Computed values

With HSE06, we obtain for Ti_Hf in MgHfPd₂ (space group Fm3̄m, cubic) (1/8 substitution) a substitution energy of 0.46 eV.